Relaxed structures from a DFT study of Ni(CH2CHCH2)Cp adsorbed on Si-terminated NiSi2(111) precovered with 5.2 CH3 per nm²

They can include metastable forms and reference structures, such as a clean host or a free molecule. Learned potentials proposed many of the starting structures, and made any amorphous part.

A slab (C14H28Ni37Si72), relaxed in rev-vdW-DF2 with the first 54 atoms held:
151
Lattice="11.5344 0 0 -5.7672 9.9891 0 0 0 30" pbc="T T F"
Si 0 2.22 6
Si 3.845 2.22 6
Si 7.69 2.22 6
Si -1.922 5.55 6
Si 1.922 5.55 6
Si 5.767 5.55 6
Si -3.845 8.879 6
Si 0 8.879 6
Si 3.845 8.879 6
Ni 1.922 1.11 6.785
Ni 5.767 1.11 6.785
Ni 9.612 1.11 6.785
Ni 0 4.44 6.785
Ni 3.845 4.44 6.785
Ni 7.69 4.44 6.785
Ni -1.922 7.769 6.785
Ni 1.922 7.769 6.785
Ni 5.767 7.769 6.785
Si 0 0 7.57
Si 3.845 0 7.57
Si 7.69 0 7.57
Si -1.922 3.33 7.57
Si 1.922 3.33 7.57
Si 5.767 3.33 7.57
Si -3.845 6.659 7.57
Si 0 6.659 7.57
Si 3.845 6.659 7.57
Si 1.922 1.11 9.139
Si 5.767 1.11 9.139
Si 9.612 1.11 9.139
Si 0 4.44 9.139
Si 3.845 4.44 9.139
Si 7.69 4.44 9.139
Si -1.922 7.769 9.139
Si 1.922 7.769 9.139
Si 5.767 7.769 9.139
Ni 0 0 9.924
Ni 3.845 0 9.924
Ni 7.69 0 9.924
Ni -1.922 3.33 9.924
Ni 1.922 3.33 9.924
Ni 5.767 3.33 9.924
Ni -3.845 6.659 9.924
Ni 0 6.659 9.924
Ni 3.845 6.659 9.924
Si 0 2.22 10.709
Si 3.845 2.22 10.709
Si 7.69 2.22 10.709
Si -1.922 5.55 10.709
Si 1.922 5.55 10.709
Si 5.767 5.55 10.709
Si -3.845 8.879 10.709
Si 0 8.879 10.709
Si 3.845 8.879 10.709
Si -1.895 3.317 12.301
Si 1.944 3.311 12.293
Si 5.779 3.303 12.293
Si -3.816 6.639 12.296
Si 0.048 6.638 12.294
Si 3.878 6.642 12.296
Si -5.748 9.988 12.292
Si -1.902 9.965 12.278
Si 1.952 9.975 12.289
Ni 3.855 2.18 13.029
Ni 7.705 2.2 13.042
Ni -1.869 5.537 13.047
Ni 1.973 5.527 13.039
Ni 5.793 5.519 13.048
Ni -3.835 8.87 13.023
Ni 0.04 8.865 13.021
Ni 3.87 8.866 13.036
Ni 0.024 2.217 13.053
Si 5.789 1.091 13.822
Si 9.642 1.096 13.795
Si 3.875 4.394 13.823
Si 7.735 4.424 13.774
Si 1.951 7.743 13.817
Si 5.789 7.749 13.793
Si -1.895 7.768 13.759
Si 1.933 1.094 13.855
Si 0.056 4.43 13.865
Si 0.066 8.841 15.443
Si 0.051 2.224 15.544
Si 3.852 2.151 15.456
Si 7.725 2.203 15.51
Si -1.81 5.541 15.522
Si 2.031 5.486 15.518
Si 5.825 5.491 15.523
Si -3.856 8.843 15.451
Si 3.873 8.862 15.507
Ni 9.641 1.102 16.033
Ni 7.803 4.437 16.01
Ni 5.763 7.708 16.036
Ni -1.905 7.782 15.987
Ni 1.926 1.06 16.132
Ni 5.802 1.071 16.081
Ni 3.936 4.332 16.076
Ni 0.119 4.445 16.132
Ni 1.981 7.717 16.064
Si -1.884 9.961 16.838
Si -1.84 3.318 16.924
Si 5.884 3.291 16.924
Si -3.797 6.658 16.875
Si 0.011 6.728 16.948
Si 1.962 9.946 16.935
Si 5.756 9.925 16.917
Si 3.87 6.555 16.953
Si 2.062 3.266 17.121
H 1.32 5.441 18.52
C -1.709 3.349 18.825
C 6.263 3.461 18.788
C 4.047 6.25 18.847
C -3.734 6.826 18.775
C -0.298 7.191 18.792
H -0.917 8.099 18.82
C 5.462 9.791 18.793
C 1.897 9.93 18.848
H 5.077 5.871 18.945
H 4.497 9.288 18.937
H 2.028 0.697 19.001
H 7.03 4.227 18.954
H -3.432 7.856 19.023
H -0.698 3.015 19.105
H 6.629 2.505 19.188
H -1.838 4.377 19.196
H -2.995 6.142 19.213
H 6.824 6.627 19.235
H 2.402 9.036 19.242
H 0.848 9.902 19.177
H -0.367 0.796 19.254
H 8.151 0.83 19.272
H 9.077 2.707 19.311
H 5.344 3.733 19.319
H -0.827 6.389 19.326
H 4.073 7.251 19.324
H 0.648 7.384 19.311
H -5.295 9.201 19.298
H 4.6 1.329 19.375
Ni 2.623 3.401 19.381
C 1.762 5.155 19.471
C 3.124 5.403 19.692
C 2.39 1.376 19.764
C 3.771 1.712 19.963
H 1.058 5.08 20.304
H 3.456 5.383 20.738
C 1.613 2.032 20.77
H 0.536 1.968 20.9
C 3.83 2.614 21.051
H 4.727 3.084 21.447
C 2.5 2.807 21.548
H 2.221 3.48 22.357

A slab (C14H28Ni37Si72), relaxed in rev-vdW-DF2 with the first 54 atoms held:
151
Lattice="11.5344 0 0 -5.7672 9.9891 0 0 0 30" pbc="T T F"
Si 0 2.22 6
Si 3.845 2.22 6
Si 7.69 2.22 6
Si -1.922 5.55 6
Si 1.922 5.55 6
Si 5.767 5.55 6
Si -3.845 8.879 6
Si 0 8.879 6
Si 3.845 8.879 6
Ni 1.922 1.11 6.785
Ni 5.767 1.11 6.785
Ni 9.612 1.11 6.785
Ni 0 4.44 6.785
Ni 3.845 4.44 6.785
Ni 7.69 4.44 6.785
Ni -1.922 7.769 6.785
Ni 1.922 7.769 6.785
Ni 5.767 7.769 6.785
Si 0 0 7.57
Si 3.845 0 7.57
Si 7.69 0 7.57
Si -1.922 3.33 7.57
Si 1.922 3.33 7.57
Si 5.767 3.33 7.57
Si -3.845 6.659 7.57
Si 0 6.659 7.57
Si 3.845 6.659 7.57
Si 1.922 1.11 9.139
Si 5.767 1.11 9.139
Si 9.612 1.11 9.139
Si 0 4.44 9.139
Si 3.845 4.44 9.139
Si 7.69 4.44 9.139
Si -1.922 7.769 9.139
Si 1.922 7.769 9.139
Si 5.767 7.769 9.139
Ni 0 0 9.924
Ni 3.845 0 9.924
Ni 7.69 0 9.924
Ni -1.922 3.33 9.924
Ni 1.922 3.33 9.924
Ni 5.767 3.33 9.924
Ni -3.845 6.659 9.924
Ni 0 6.659 9.924
Ni 3.845 6.659 9.924
Si 0 2.22 10.709
Si 3.845 2.22 10.709
Si 7.69 2.22 10.709
Si -1.922 5.55 10.709
Si 1.922 5.55 10.709
Si 5.767 5.55 10.709
Si -3.845 8.879 10.709
Si 0 8.879 10.709
Si 3.845 8.879 10.709
Si -1.907 3.313 12.292
Si 1.959 3.303 12.297
Si 5.784 3.305 12.298
Si -3.82 6.644 12.29
Si 0.038 6.641 12.277
Si 3.876 6.658 12.288
Si -5.74 9.975 12.3
Si -1.883 9.959 12.299
Si 1.947 9.978 12.293
Ni 0.017 2.207 13.039
Ni 7.702 2.206 13.038
Ni -1.894 5.542 13.022
Ni 1.97 5.536 13.02
Ni 5.792 5.533 13.031
Ni 0.048 8.846 13.031
Ni -3.809 8.855 13.043
Ni 3.867 8.878 13.05
Ni 3.881 2.174 13.064
Si 1.938 1.085 13.802
Si 9.622 1.105 13.844
Si 0.036 4.432 13.764
Si 3.878 4.41 13.786
Si 7.723 4.423 13.789
Si 1.965 7.747 13.849
Si -1.88 7.764 13.826
Si 5.791 7.755 13.783
Si 5.811 1.062 13.864
Si -1.873 5.536 15.434
Si 2.028 5.496 15.449
Si 3.89 2.109 15.549
Si 0.014 2.207 15.509
Si 7.692 2.206 15.527
Si 5.802 5.523 15.499
Si -3.796 8.835 15.523
Si 0.11 8.826 15.478
Si 3.875 8.896 15.512
Ni 1.898 1.057 16.046
Ni 3.924 4.332 16.024
Ni 0.08 4.438 15.998
Ni 7.729 4.449 16.029
Ni 5.798 7.75 16.018
Ni 5.833 1.012 16.128
Ni 9.608 1.147 16.105
Ni 2.02 7.698 16.126
Ni -1.842 7.753 16.082
Si 0.06 6.614 16.838
Si 1.963 3.293 16.882
Si 5.842 3.277 16.942
Si -1.864 3.41 16.904
Si -3.792 6.649 16.923
Si 3.941 6.57 16.913
Si -1.917 9.955 16.962
Si 5.702 9.961 16.955
Si 2.026 9.895 17.132
C -1.698 3.933 18.741
H -1.418 4.995 18.725
C 3.559 0.196 18.843
H 9.309 1.693 18.767
C 6.012 3.189 18.844
C 1.888 3.337 18.788
C 4.217 6.316 18.774
C -3.676 6.806 18.822
H -0.213 8.616 18.817
H 5.187 5.82 18.896
C 5.588 9.737 18.875
H 2.555 0.598 19.014
H 6.679 2.348 19.092
H 1.601 4.343 19.127
H -3.808 7.858 19.108
H 5.966 8.72 19.055
H 4.29 0.918 19.229
H 1.134 2.626 19.159
H 2.861 3.072 19.226
H 3.448 5.668 19.214
H -2.678 6.493 19.157
H 0.598 0.422 19.285
H 5.036 3.019 19.322
H -0.9 3.383 19.257
H 8.897 3.81 19.298
H 6.442 4.113 19.253
H 1.593 6.721 19.3
H 4.223 7.279 19.302
H 7.106 6.206 19.353
H -2.104 9.248 19.405
Ni 2.381 9.475 19.389
C 0.511 8.651 19.624
C 9.262 1.076 19.657
C 4.361 9.962 19.734
C 1.467 7.617 19.896
H 8.88 1.561 20.56
C 0.624 9.647 20.648
H 5.801 0.565 20.739
H 4.504 9.527 20.732
C 2.191 7.996 21.046
H 3.017 7.447 21.493
C 1.671 9.246 21.509
H 2.056 9.818 22.352

A slab (C14H28Ni37Si72), relaxed in rev-vdW-DF2 with the first 54 atoms held:
151
Lattice="11.5344 0 0 -5.7672 9.9891 0 0 0 30" pbc="T T F"
Si 0 2.22 6
Si 3.845 2.22 6
Si 7.69 2.22 6
Si -1.922 5.55 6
Si 1.922 5.55 6
Si 5.767 5.55 6
Si -3.845 8.879 6
Si 0 8.879 6
Si 3.845 8.879 6
Ni 1.922 1.11 6.785
Ni 5.767 1.11 6.785
Ni 9.612 1.11 6.785
Ni 0 4.44 6.785
Ni 3.845 4.44 6.785
Ni 7.69 4.44 6.785
Ni -1.922 7.769 6.785
Ni 1.922 7.769 6.785
Ni 5.767 7.769 6.785
Si 0 0 7.57
Si 3.845 0 7.57
Si 7.69 0 7.57
Si -1.922 3.33 7.57
Si 1.922 3.33 7.57
Si 5.767 3.33 7.57
Si -3.845 6.659 7.57
Si 0 6.659 7.57
Si 3.845 6.659 7.57
Si 1.922 1.11 9.139
Si 5.767 1.11 9.139
Si 9.612 1.11 9.139
Si 0 4.44 9.139
Si 3.845 4.44 9.139
Si 7.69 4.44 9.139
Si -1.922 7.769 9.139
Si 1.922 7.769 9.139
Si 5.767 7.769 9.139
Ni 0 0 9.924
Ni 3.845 0 9.924
Ni 7.69 0 9.924
Ni -1.922 3.33 9.924
Ni 1.922 3.33 9.924
Ni 5.767 3.33 9.924
Ni -3.845 6.659 9.924
Ni 0 6.659 9.924
Ni 3.845 6.659 9.924
Si 0 2.22 10.709
Si 3.845 2.22 10.709
Si 7.69 2.22 10.709
Si -1.922 5.55 10.709
Si 1.922 5.55 10.709
Si 5.767 5.55 10.709
Si -3.845 8.879 10.709
Si 0 8.879 10.709
Si 3.845 8.879 10.709
Si -1.899 3.31 12.278
Si 1.965 3.317 12.299
Si 5.794 3.307 12.297
Si -3.818 6.645 12.29
Si 3.872 6.646 12.3
Si 0.035 6.656 12.293
Si -5.743 9.968 12.291
Si -1.886 9.974 12.302
Si 1.945 9.972 12.295
Ni 0.031 2.2 13.009
Ni 7.714 2.199 13.025
Ni -1.892 5.535 13.011
Ni 5.801 5.53 13.04
Ni -3.813 8.859 13.039
Ni 0.033 8.869 13.045
Ni 3.865 8.863 13.044
Ni 3.89 2.192 13.064
Ni 1.953 5.548 13.056
Si 1.948 1.092 13.786
Si 9.638 1.093 13.803
Si 0.031 4.421 13.772
Si 3.878 4.422 13.797
Si 7.722 4.414 13.797
Si -1.883 7.751 13.789
Si 5.791 7.754 13.791
Si 5.819 1.085 13.89
Si 1.946 7.768 13.871
Si 0.072 2.191 15.432
Si -1.863 5.543 15.424
Si 7.733 2.173 15.471
Si 5.821 5.516 15.509
Si 1.984 5.552 15.53
Si -3.803 8.845 15.518
Si 3.871 8.867 15.513
Si 3.92 2.175 15.554
Si 0.063 8.873 15.561
Ni 1.97 1.073 16.026
Ni 0.062 4.408 16.012
Ni 3.898 4.405 16.04
Ni 7.755 4.412 16.042
Ni -1.871 7.742 16.028
Ni 5.802 7.74 16.03
Ni 9.68 1.114 16.05
Ni 1.96 7.776 16.144
Ni 5.854 1.076 16.172
Si -1.867 3.342 16.784
Si 1.966 3.294 16.89
Si 5.837 3.326 16.946
Si -3.79 6.63 16.915
Si 0.015 6.601 16.931
Si 3.902 6.63 16.929
Si -1.888 9.946 16.934
Si 5.775 9.973 16.914
Si 7.895 0.043 17.186
H 10.033 2.25 18.829
C 1.891 3.267 18.792
C 5.903 3.523 18.835
C -0.247 6.244 18.802
C -3.762 6.553 18.827
C 3.854 6.647 18.825
C -2.196 9.826 18.807
C 5.78 9.833 18.839
H -0.791 5.29 18.876
H 5.982 8.77 19.047
H -3.19 9.389 18.954
H 0.927 0.389 19.134
H 0.974 2.756 19.124
H 5.96 4.587 19.089
H 8.262 5.62 19.141
H 0.629 8.427 19.086
H 2.763 2.74 19.205
H 6.811 3.027 19.21
H 1.883 4.288 19.195
H 2.925 6.17 19.172
H 6.755 6.574 19.238
H -3.205 7.399 19.249
H 3.852 7.693 19.166
H 3.581 0.824 19.29
H 5.015 3.096 19.324
H 0.708 6.14 19.335
H 4.701 6.111 19.273
H -0.842 7.022 19.297
H -1.46 9.186 19.308
H 5.746 1.035 19.414
Ni 8.436 0.239 19.497
C 9.872 1.614 19.705
C 10.459 0.339 19.757
C 1.024 9.081 19.851
C 6.43 0.479 20.039
H 9.626 2.153 20.624
H 4.778 9.871 20.752
C 1.94 8.721 20.879
H 2.391 7.744 21.03
C 7.137 0.959 21.158
H 7.118 1.978 21.538
C 2.165 9.878 21.67
H 2.858 9.95 22.506

A slab (C14H28Ni37Si72), relaxed in rev-vdW-DF2 with the first 54 atoms held:
151
Lattice="11.5344 0 0 -5.7672 9.9891 0 0 0 30" pbc="T T F"
Si 0 2.22 6
Si 3.845 2.22 6
Si 7.69 2.22 6
Si -1.922 5.55 6
Si 1.922 5.55 6
Si 5.767 5.55 6
Si -3.845 8.879 6
Si 0 8.879 6
Si 3.845 8.879 6
Ni 1.922 1.11 6.785
Ni 5.767 1.11 6.785
Ni 9.612 1.11 6.785
Ni 0 4.44 6.785
Ni 3.845 4.44 6.785
Ni 7.69 4.44 6.785
Ni -1.922 7.769 6.785
Ni 1.922 7.769 6.785
Ni 5.767 7.769 6.785
Si 0 0 7.57
Si 3.845 0 7.57
Si 7.69 0 7.57
Si -1.922 3.33 7.57
Si 1.922 3.33 7.57
Si 5.767 3.33 7.57
Si -3.845 6.659 7.57
Si 0 6.659 7.57
Si 3.845 6.659 7.57
Si 1.922 1.11 9.139
Si 5.767 1.11 9.139
Si 9.612 1.11 9.139
Si 0 4.44 9.139
Si 3.845 4.44 9.139
Si 7.69 4.44 9.139
Si -1.922 7.769 9.139
Si 1.922 7.769 9.139
Si 5.767 7.769 9.139
Ni 0 0 9.924
Ni 3.845 0 9.924
Ni 7.69 0 9.924
Ni -1.922 3.33 9.924
Ni 1.922 3.33 9.924
Ni 5.767 3.33 9.924
Ni -3.845 6.659 9.924
Ni 0 6.659 9.924
Ni 3.845 6.659 9.924
Si 0 2.22 10.709
Si 3.845 2.22 10.709
Si 7.69 2.22 10.709
Si -1.922 5.55 10.709
Si 1.922 5.55 10.709
Si 5.767 5.55 10.709
Si -3.845 8.879 10.709
Si 0 8.879 10.709
Si 3.845 8.879 10.709
Si -1.892 3.317 12.278
Si 1.953 3.311 12.277
Si 5.8 3.311 12.29
Si -3.815 6.643 12.301
Si 0.029 6.639 12.278
Si 3.874 6.639 12.299
Si -5.735 9.974 12.299
Si -1.889 9.968 12.29
Si 1.954 9.97 12.288
Ni 0.031 2.214 13.034
Ni 3.881 2.197 13.027
Ni 7.724 2.199 13.03
Ni -1.885 5.531 13.042
Ni 1.946 5.523 13.036
Ni 0.035 8.858 13.031
Ni 5.798 5.52 13.06
Ni -3.804 8.866 13.061
Ni 3.872 8.863 13.058
Si 1.954 1.102 13.816
Si 5.803 1.088 13.803
Si 9.649 1.098 13.82
Si 3.869 4.414 13.823
Si 7.732 4.416 13.826
Si -1.879 7.747 13.837
Si 1.951 7.741 13.825
Si 5.802 7.748 13.795
Si 0.031 4.423 13.867
Si 0.049 2.197 15.447
Si 1.973 5.511 15.45
Si 3.91 2.175 15.472
Si 7.735 2.184 15.472
Si -1.859 5.52 15.459
Si 5.825 5.502 15.538
Si 3.896 8.849 15.536
Si -3.775 8.85 15.54
Si 0.061 8.852 15.475
Ni 5.825 1.074 16.048
Ni 5.829 7.733 16.039
Ni 1.972 1.094 16.069
Ni 9.666 1.093 16.078
Ni 3.888 4.391 16.079
Ni 7.761 4.399 16.083
Ni -1.845 7.736 16.1
Ni 1.969 7.724 16.085
Ni 0.055 4.409 16.168
Si -1.887 3.284 16.904
Si 1.99 3.287 16.892
Si 5.824 3.282 16.947
Si -3.782 6.626 16.929
Si 0.062 6.643 16.921
Si 3.903 6.618 16.925
Si -5.711 9.96 16.923
Si -1.861 9.975 16.948
Si 1.97 9.959 16.937
C 3.816 0.106 18.844
C -3.733 6.599 18.832
C 3.894 6.588 18.827
C 1.993 9.946 18.84
C -5.726 9.985 18.826
C 5.836 3.3 18.852
H 3.814 1.166 19.139
H -2.994 5.845 19.145
H 0.35 0.992 19.175
H 8.037 0.95 19.226
H 6.525 2.531 19.229
H 4.828 3.105 19.245
H 6.179 4.276 19.222
H 4.593 5.825 19.199
H 2.882 6.327 19.173
H -3.421 7.577 19.225
H 4.182 7.563 19.245
H -5.044 9.229 19.24
H 2.727 9.212 19.201
H -2.882 9.643 19.214
H 1.006 9.663 19.232
H 4.795 9.788 19.201
H 6.821 6.346 19.259
H -1.102 9.589 19.323
H -0.565 3.545 19.433
H 1.861 4.155 19.515
H -0.78 7.279 19.736
C -0.511 3.403 20.519
C 1.81 4.004 20.602
C -0.495 6.983 20.742
H 1.679 7.513 20.852
H -1.411 2.993 20.985
H 2.764 4.077 21.13
C 0.751 3.23 21.151
Ni 0.264 5.092 21.233
C 0.796 7.09 21.325
H -2.376 6.063 21.559
C -1.331 6.327 21.705
H 0.853 2.703 22.105
C 0.731 6.587 22.68
C -0.586 6.143 22.92
H 1.562 6.553 23.38
H -0.961 5.692 23.834

A slab (C6H18Ni36Si72), relaxed in rev-vdW-DF2 with the first 54 atoms held:
132
Lattice="11.5344 0 0 -5.7672 9.9891 0 0 0 30" pbc="T T F"
Si 0 2.22 6
Si 3.845 2.22 6
Si 7.69 2.22 6
Si -1.922 5.55 6
Si 1.922 5.55 6
Si 5.767 5.55 6
Si -3.845 8.879 6
Si 0 8.879 6
Si 3.845 8.879 6
Ni 1.922 1.11 6.785
Ni 5.767 1.11 6.785
Ni 9.612 1.11 6.785
Ni 0 4.44 6.785
Ni 3.845 4.44 6.785
Ni 7.69 4.44 6.785
Ni -1.922 7.769 6.785
Ni 1.922 7.769 6.785
Ni 5.767 7.769 6.785
Si 0 0 7.57
Si 3.845 0 7.57
Si 7.69 0 7.57
Si -1.922 3.33 7.57
Si 1.922 3.33 7.57
Si 5.767 3.33 7.57
Si -3.845 6.659 7.57
Si 0 6.659 7.57
Si 3.845 6.659 7.57
Si 1.922 1.11 9.139
Si 5.767 1.11 9.139
Si 9.612 1.11 9.139
Si 0 4.44 9.139
Si 3.845 4.44 9.139
Si 7.69 4.44 9.139
Si -1.922 7.769 9.139
Si 1.922 7.769 9.139
Si 5.767 7.769 9.139
Ni 0 0 9.924
Ni 3.845 0 9.924
Ni 7.69 0 9.924
Ni -1.922 3.33 9.924
Ni 1.922 3.33 9.924
Ni 5.767 3.33 9.924
Ni -3.845 6.659 9.924
Ni 0 6.659 9.924
Ni 3.845 6.659 9.924
Si 0 2.22 10.709
Si 3.845 2.22 10.709
Si 7.69 2.22 10.709
Si -1.922 5.55 10.709
Si 1.922 5.55 10.709
Si 5.767 5.55 10.709
Si -3.845 8.879 10.709
Si 0 8.879 10.709
Si 3.845 8.879 10.709
Si -1.892 3.31 12.301
Si 1.953 3.313 12.276
Si 5.797 3.311 12.29
Si -3.815 6.643 12.299
Si 0.028 6.64 12.289
Si 3.872 6.641 12.279
Si -5.735 9.972 12.287
Si -1.891 9.972 12.286
Si 1.954 9.967 12.29
Ni 0.04 2.202 13.038
Ni 3.874 2.206 13.037
Ni 1.956 5.531 13.029
Ni 5.788 5.531 13.04
Ni -3.814 8.867 13.048
Ni 0.037 8.856 13.036
Ni 3.876 8.855 13.032
Ni 7.719 2.193 13.055
Ni -1.887 5.529 13.06
Si 1.959 1.094 13.845
Si 5.791 1.087 13.823
Si 9.655 1.085 13.801
Si 0.043 4.421 13.829
Si 3.872 4.418 13.843
Si 7.712 4.423 13.798
Si 1.956 7.747 13.824
Si -1.888 7.755 13.826
Si 5.803 7.753 13.826
Si 3.906 2.195 15.45
Si 1.974 5.522 15.442
Si 0.062 2.182 15.48
Si 7.747 2.178 15.539
Si -1.866 5.516 15.539
Si 5.812 5.517 15.488
Si 0.065 8.836 15.481
Si 3.901 8.85 15.477
Si -3.797 8.853 15.493
Ni 9.678 1.074 16.044
Ni 7.735 4.404 16.04
Ni 1.994 1.09 16.12
Ni 5.815 1.066 16.08
Ni 0.068 4.403 16.087
Ni 3.883 4.414 16.117
Ni -1.87 7.746 16.084
Ni 1.99 7.729 16.079
Ni 5.812 7.735 16.083
Si -1.87 3.291 16.926
Si 1.969 3.311 16.908
Si 5.816 3.298 16.929
Si -3.799 6.622 16.935
Si 0.061 6.633 16.942
Si 3.894 6.644 16.922
Si -5.712 9.957 16.94
Si -1.857 9.957 16.909
Si 1.99 9.954 16.936
C -1.866 3.318 18.828
C 5.69 3.284 18.824
C -3.82 6.622 18.839
C 0.095 6.679 18.839
C -5.625 9.968 18.837
C 1.994 9.952 18.841
H 4.741 2.799 19.102
H 8.126 0.924 19.229
H 0.248 1.01 19.205
H -1.137 2.59 19.21
H 8.675 3.078 19.232
H -1.572 4.312 19.19
H 5.686 4.314 19.212
H -3.179 5.823 19.238
H 0.96 6.104 19.205
H 6.686 6.463 19.196
H -3.455 7.588 19.219
H 0.183 7.72 19.181
H 2.65 9.149 19.207
H -4.74 9.402 19.159
H 0.975 9.784 19.22
H 6.517 2.725 19.283
H -0.827 6.257 19.264
H 5.011 9.508 19.275
